- tetragonal Ta3W2 (space group I4/mmm), (105) surface plane: r²SCAN+rVV10 WF 4.97 eV
- rock-salt InTe, (210) surface plane: r²SCAN+rVV10 WF 4.44 eV
- tetragonal Fe3Co4Si (space group I4/mmm), (100) surface plane: r2SCAN WF 4.87 eV
- orthorhombic TbNiGa (space group Pnma), (101) surface plane, nonmagnetic calculation: r2SCAN WF 2.99 eV
- hexagonal Zr5CuSb3 (space group P6_3/mcm), (10-10) surface plane: r2SCAN WF 4.11 eV
- orthorhombic Cu6AgGa6 (space group Immm), (031) surface plane: r2SCAN WF 4.47 eV
- hexagonal Ca2Au6Si3 (space group P-62m), (10-10) surface plane: r2SCAN WF 4.38 eV
- trigonal Ti8Al4CN3 (space group P-3m1), (10-10) surface plane: r2SCAN WF 4.00 eV
- Sc3Al (space group P63/mmc), (20-21) surface: r2SCAN WF 3.55 eV
- orthorhombic LaTiO3 (space group Pnma), (100) surface: r²SCAN+rVV10 WF 2.89 eV
- Y6CN2 (space group C2/m), (10-1) surface: r2SCAN WF 2.98 eV
- tetragonal ZrNbN (space group P4/nmm), (111) surface plane: PBEsol WF 3.11 eV
- Ta2Pd (space group Fmmm), (117) surface: r2SCAN WF 4.18 eV
- CrSe2 (space group P-3m1), (0001) surface: r²SCAN+rVV10 WF 6.10 eV
- rhombohedral Sc2PbS (space group R-3m), (10-14) surface plane: r2SCAN WF 3.65 eV
- TiMoTc2 (space group Fm-3m), (221) surface: r2SCAN WF 4.05 eV